Simulation summary

Compound; Symmetry; Case; Theory; Result
Ta2VCdP2S2; R-3m; no spin; r2SCAN meta-GGA; energy of formation -0.93 eV per atom
GaAlTe2; R3m, rhombohedral; -; r2SCAN meta-GGA; net moment 0.00 μB per atom
Zr5Sn3O; P63/mcm; -; r2SCAN meta-GGA; "shear modulus 67 GPa; Young's modulus 172 GPa"
Li2CdSiSe4; Pna21, orthorhombic; -; HSE06 hybrid DFT; "computed least direct gap 3.26 eV; computed band gap with spin-orbit coupling 3.23 eV"
Dy3NpO8; I4/mmm, tetragonal; -; r2SCAN meta-GGA; "density 9.60 g/cm³; energy above competing phases 12 meV/atom"
CaZr12C8O8; R-3m, rhombohedral; -; r2SCAN meta-GGA; bulk modulus 116 GPa
Pd8AlGe2; Immm; -; r2SCAN meta-GGA; "shear modulus 54 GPa; Young's modulus 145 GPa"
NaAgF2; R-3m; -; r2SCAN+rVV10; computed band gap 1.90 eV